Calculated properties

With LDA, we obtain for a substitutional Bi impurity at the Te site (BiTe) (site 5 of 7) in MgCd5HgTe7 in P1 (1 out of 14) (remark: doubtful: it includes the strain energy of another functional's geometry) a substitution energy of 1.75 eV.
Calculations on a substitutional Cd impurity at the Mg site (CdMg) (site 2 of 5) in Mg14InSn in P4/mmm (1 out of 28) with PET-OMat-S (machine-learned potential) yield a substitution energy of -0.27 eV.
Calculations on a substitutional Cd impurity at the Ga site (CdGa) in Au9Ga2Bi in P6/mmm (1 out of 6) with GGA-PBEsol (remark: doubtful: it relaxed to a cell whose proportions differ from the given one's by over 8%) yield a substitution energy of 0.46 eV.
With r²SCAN, we obtain for neutral N on the Si site (NSi) in Ti4AlSiN2 in P-6m2 (32 atoms per supercell) a density of states within about 0.4 eV of the Fermi level of 0.420 states/eV per atom.
With BEEF-vdW, we obtain for a substitutional Ge impurity at the Ga site (GeGa) (next to 5 Ga) in CePdGa6 in P4/mmm (1 out of 24) (remark: doubtful: the cells may be in different spin or electronic states, so their differences needn't come from the stated change) a net spin moment of the cell of 3.518 μB.
With SG4, we obtain for Y5SbBi4 in Immm a density of states within about 0.2 eV of the Fermi level of 0.163 states/eV per atom.
With r²SCAN, we obtain for the (10-10) surface of CrRhAs in P-62m (22.1 Å film) (remark: not the ground state) a work function of 4.25 eV.
Calculations on TlAuI6 in C2/m with r2SCAN+SOC (remark: doubtful) yield a hole mass (harmonic mean over directions) of 1.300 m_e.
With MS-B86bl, we obtain for the (110) surface of Cs3CoH6 in Fm-3m (12.4 Å film) an electron affinity of 0.92 eV.
Calculations on Ca6Cu2N4SO in I4/mmm with MACE-MPA-0 (machine-learned potential) yield a shear modulus (Hill average) of 37.60 GPa, a Young's modulus (Hill average) of 97.25 GPa, a highest zone-centre vibration of the computed cell of 647.6 cm⁻¹, an energy of mixing from Ca3CuN2O and Ca3CuN2S in the P4/mmm structure of 3.316 meV/atom, a Poisson's ratio (Hill average) of 0.293 and a longitudinal speed of sound in a polycrystal of 6.152 km/s.
Calculations on Sr4SbTe2Cl in I4/mmm with PBEsol+D3(BJ) (remark: doubtful) yield an electron effective mass of 0.34 m_e.
Calculations on InAl3B4As8 in Cm with HSE yield a density of states within about 0.4 eV of the Fermi level of 0.034 states/eV per atom.